DFT results

We ran r2SCAN with hybrid band edges on amorphous Nb0.6Si0.4O2.3 on GaN (remark: a learned potential made the glass) and found that its VBO (barrier for holes from GaN into Nb0.6Si0.4O2.3) is 1.91 eV.
When a film of RbSmS2(0001) [R-3m] on Mg3Nb6O11(10-10) [P-3m1] is calculated with r2SCAN+rVV10, the work of separation is 0.389 J/m2, the shortest nearest-neighbor distance across the interface is 2.78 Å and the interfacial dipole is -1.56 eV.
We ran r2SCAN on Co2Sn3S3 [R-3] and found that its shear modulus is 68 GPa and its Young's modulus (Y) is 167 GPa.
When Fm-3m Na2S(111) on P42/mnm SnO2(100), fit 2 is calculated with r2SCAN+rVV10 with HSE06 band edges, the barrier height for holes going from Na2S to SnO2 is 2.60 eV and the barrier height for electrons going from SnO2 to Na2S is 3.33 eV.
When Al2ErO6Y [Pmc21] is calculated with r2SCAN, the high-frequency dielectric constant ε∞ is 3.81, the wavenumber of the lowest optical phonon at the Γ point is 108 1/cm and the frequency of the highest optical mode at the Γ point (LO–TO splitting included) is 765 1/cm.
In the lab, Ni on Al2O3 shows a work of adhesion of 0.435 J/m² (polycrystal, sintered at 1000 C in H2). We ran r2SCAN+rVV10 on Ni(111) on Al2O3(0001) (corundum structure) (remark: this method failed a lab check: a work of adhesion's change between two substrates) and found that its work of separation is 1.45 J/m2, its effective work of adhesion min(W_sep, 2γ_metal) is 1.45 J/m2 and its wetting angle θ is 114 deg.
We ran r2SCAN+rVV10 with HSE06 band edges on Pnnm OsP2(101) on Pm-3m CsCl(100) and found that its barrier height for holes going from OsP2 to CsCl is 3.37 eV and its barrier height for electrons going from CsCl to OsP2 is -1.84 eV.
When CoAl2O4(110) [Fd-3m]/Si3Ge(112) [P-4m2] [diamond structure (110)] is calculated with r2SCAN+rVV10 with HSE06 band edges, the barrier height for holes going from CoAl2O4 to Si3Ge is -2.38 eV and the barrier height for electrons going from Si3Ge to CoAl2O4 is 1.88 eV.
When Al0.4375In0.5625P/GaAs on a (110) Al0.4375In0.5625P substrate is calculated with HSE06 + spin-orbit coupling, the barrier height for electrons going from Al0.4375In0.5625P to GaAs is -0.311 eV, the barrier height for holes going from Al0.4375In0.5625P to GaAs is -0.742 eV, the calculated bandgap of Al0.4375In0.5625P is 2.20 eV and the calculated bandgap of GaAs is 1.15 eV.
We ran HSE06 + spin-orbit coupling on Al0.75Ga0.25As0.9375P0.0625/Al0.875In0.125As on a (001) GaAs substrate and found that its barrier height for electrons going from Al0.75Ga0.25As0.9375P0.0625 to Al0.875In0.125As is -0.0895 eV, its barrier height for holes going from Al0.75Ga0.25As0.9375P0.0625 to Al0.875In0.125As is -0.0105 eV, its calculated bandgap of Al0.75Ga0.25As0.9375P0.0625 is 1.97 eV and its calculated bandgap of Al0.875In0.125As is 1.87 eV.
When La3BiO6 [R-3] is calculated with r2SCAN, the weight gain in the first step of aluminum uptake is 3.7 %.
We ran r2SCAN+rVV10 with HSE06 band edges on Ia-3 In2O3(100) on Pnma LaBO3(101) and found that its barrier height for holes going from In2O3 to LaBO3 is 0.725 eV and its barrier height for electrons going from LaBO3 to In2O3 is -3.41 eV.
When a TaAs(001) [I41md]/Si2CN4(100) [Aea2] Schottky contact is calculated with r2SCAN+rVV10 with HSE06 band edges (remark: this method failed a lab check: a barrier's change between two metals on one substrate), the φBn is 2.93 eV and the φBp is 2.84 eV.
When NbO6Ti2 [P42/mnm] is calculated with r2SCAN, the shear modulus is 107 GPa and the Young's modulus (Y) is 277 GPa.
We ran r2SCAN+rVV10 on a film of Ti2InN(0001) [P63/mmc] on AlP(110) [F-43m] (remark: this method failed a lab check: work of separation) and found that its work of separation is 3.01 J/m2.
When P63/mmc Mg(0001) on P-4m2 InGaSb2(100) [zincblende (110)] is calculated with r2SCAN+rVV10 (remark: this method failed a lab check: work of separation), the work of separation is 0.928 J/m2.
We ran r2SCAN+rVV10 on a film of VN(100) [Fm-3m] on BaNb7O9(001) [P4/mmm], fit 2 and found that its work of separation is 1.02 J/m2, its shortest nearest-neighbor distance across the interface is 2.48 Å and its contact potential Vc is 0.751 eV.
We ran r2SCAN+rVV10 on F-43m TiCoSb(110) on Pnma LaLuO3(100) and found that its work of separation is 2.20 J/m2, its shortest nearest-neighbor distance across the interface is 1.89 Å and its interfacial dipole is 1.34 eV.
When Al5CuZr2 [Pbam] is calculated with r2SCAN, the average volume per atom is 16.6 Å3/atom.
When CH on arsenene is calculated with HSE06 with r2SCAN's spin-orbit shift, the calculated bandgap of arsenene is 2.12 eV and the calculated bandgap of CH is 4.32 eV.
When the InGaAs2(110)/Rh2Si interface is calculated with r2SCAN, the specific interfacial energy is 1.01 J/m2.
We ran r2SCAN+rVV10 on a film of RbYS2(0001) [R-3m] on Ag2BaSnSe4(010) [I222] and found that its work of separation is 0.212 J/m2, its shortest nearest-neighbor distance across the interface is 3.52 Å and its interfacial dipole is -2.03 eV.
When a film of TmMg(100) [Pm-3m] on NbAs2(20-1) [C2/m] is calculated with r2SCAN+rVV10, the work of separation is 3.33 J/m2, the shortest nearest-neighbor distance across the interface is 2.63 Å and the contact potential Vc is -1.93 eV.
When La2Hf2O7(110) [Fd-3m]/InGaSb2(100) [P-4m2] [zincblende (110)] is calculated with r2SCAN+rVV10 with HSE06 band edges, the barrier height for holes going from La2Hf2O7 to InGaSb2 is -3.38 eV and the barrier height for electrons going from InGaSb2 to La2Hf2O7 is 2.41 eV.
We ran r2SCAN on GeIn2N4Zn [I-42m] and found that its mass per unit volume is 6.57 g/cc, its decomposition energy ΔEd (compound minus competing phases) is 47 meV atom⁻¹ and its cohesive energy per atom is 3.83 eV/atom.
When ScTaO4(110) [P2/c]/MgTiO3(10-14) [R-3] is calculated with r2SCAN+rVV10 with HSE06 band edges, the barrier height for holes going from ScTaO4 to MgTiO3 is 0.789 eV and the barrier height for electrons going from MgTiO3 to ScTaO4 is 1.32 eV.
When a film of NbRuSb(110) [F-43m] on CuGaS2(110) [I-42d] is calculated with r2SCAN+rVV10, the work of separation is 1.73 J/m2, the shortest nearest-neighbor distance across the interface is 2.39 Å and the interfacial dipole is -0.964 eV.
We ran r2SCAN+rVV10 on a film of PtCoO2(01-12) [R-3m] on YF3(010) [Pnma] and found that its shortest nearest-neighbor distance across the interface is 1.89 Å and its interfacial dipole is -0.0337 eV.
In the lab, TiSi2 on Si shows a Schottky barrier for electrons of 0.6 eV (n-type, highest reported value) and a Schottky barrier for holes of 0.53 eV (p-type). We ran r2SCAN with HSE06 band edges on the Si(001)/TiSi2 interface and found that its φBn is 0.450 eV and its φBp is 0.669 eV.
We ran r2SCAN+rVV10 on a film of Al(111) [Fm-3m] on ZrS3(001) [P21/m] and found that its shortest nearest-neighbor distance across the interface is 2.29 Å and its interfacial dipole is -0.788 eV.
When Fm-3m Au(111) on R-3m RbErS2(0001), fit 2 is calculated with r2SCAN+rVV10 with HSE06 band edges (remark: this method failed a lab check: a barrier's change between two metals on one substrate; 4f levels left out), the φBn is 2.88 eV and the φBp is 0.281 eV.
When a film of Ca(111) [Fm-3m] on CaSnF6(01-12) [R-3] is calculated with r2SCAN+rVV10 (remark: this method failed a lab check: work of separation), the work of separation is 4.99 J/m2.